First-principles data

At the revPBE level, stishovite (silica) in P42/mnm (remark: doubtful: it includes the strain energy of another functional's geometry) shows an energy per atom referenced to the P6222 structure of 257.9 meV atom⁻¹.

According to TPSS, trigonal cadmium fluoride (CdF2) in P3121 (remark: doubtful: it includes the strain energy of another functional's geometry) has an energy per atom referenced to the P6222 structure of 5.11 meV atom⁻¹.

According to rigid-ion Morse (force field), fluorite-type SnO2 in Fm-3m has an energy per atom referenced to the P6222 structure of -209.2 meV atom⁻¹.

At the r²SCAN level, cubic molybdenum disilicide (MoSi2) in Fm-3m (remark: doubtful: it includes the strain energy of another functional's geometry) shows an energy per atom referenced to the P6222 structure of 824.5 meV atom⁻¹.

According to GGA-PBE, alpha-quartz germanium dioxide in P3221 has an energy per atom referenced to the P6222 structure of -73.52 meV atom⁻¹.

At the PET-OMat-S (machine-learned potential) level, trigonal titanium dioxide (TiO2) in P3121 shows an energy per atom referenced to the P6222 structure of -0.17 meV atom⁻¹.

At the LDA level, SiSe2 in P42/mnm (remark: doubtful: it includes the strain energy of another functional's geometry) shows an energy per atom referenced to the P6222 structure of -28.89 meV atom⁻¹.